[DFT-HSE06] Y2HfInN [P4/mmm]: calculated band gap Eg = 0.0 eV
[DFT-HSE06] Ta₆O [C2/m, #12]: calculated band gap Eg = 0.0 eV
[DFT-HSE06] Ti₅VNiPd [Pmm2, #25], +4.5% biaxial strain in the (100) plane: electronic DOS in a window of about ±0.2 eV centered on the Fermi energy = 0.576 states/eV per atom, strain energy per atom = 41.63 meV/atom, mean in-plane stress σ∥ (positive = tensile) = 9.327 GPa
[DFT-r2SCAN] Sn₂S [P6₃/mmc, #194]: electronic DOS in a window of about ±0.2 eV centered on the Fermi energy = 0.378 states/eV per atom
[HSEsol] BaLaTeS [C2/m]: cell volume per atom = 32 Å3/atom
[optB86b-vdW] Sc3VRu4 [P4/mmm]: formation energy per atom = -0.5 eV/atom
[DFT-PBEsol] BeHg2ZnTe4 [R3m], +2.4% biaxial strain in the (10-10) plane (remark: without LO-TO splitting): highest optical phonon frequency at Γ = 441 cm-1
[DFT-PBEsol] RuAl₅ [I4/mcm, #140]: bulk elastic modulus = 110 GPa
[r2SCAN-L] In₃Ga₃P₄As₂ [P3m1, #156]: calculated band gap Eg = 0.4 eV
[DFT-r2SCAN] SrO₃ [Aea2, #41]: distance from oxygen to the furthest atom in its first coordination sphere = 1.450 Å
[PET-OMat-S (machine-learned potential)] cadmoselite (cadmium selenide), -1% biaxial strain in the (11-20) plane: strain energy per atom = 1.276 meV/atom, mean in-plane stress σ∥ (positive = tensile) = -0.677 GPa
[DFT-PBEsol] Ca2GeS3 [P-3m1] (remark: without LO-TO splitting): highest optical phonon frequency at Γ = 307 cm-1
[DFT-r2SCAN] Mg₂InRu₃Ir₃Sn₃ [Imm2, #44]: electronic DOS in a window of about ±0.4 eV centered on the Fermi energy = 0.220 states/eV per atom, max. Γ phonon freq. (computed cell) = 299.8 cm-1, MgRuIrSn–InRuIrSn mixing energy (F-43m endmembers as reference) = -30.88 meV/atom
[DFT (LDA)] Na₂AgSn [F-43m, #216]: minimum optical phonon frequency ω_min at the Γ point (imaginary modes negative) = 87.21 cm-1
[DFT (LDA)] InGa3N4 [P-43m]: GaN–InN mixing energy (F-43m endmembers as reference) = 31.17 meV/atom
[DFT-r2SCAN] Mg₃ZnO₄ [P4/nmm, #129], -1.5% biaxial strain in the (001) plane: strain energy per atom = 4.815 meV/atom, mean in-plane stress σ∥ (positive = tensile) = -5.446 GPa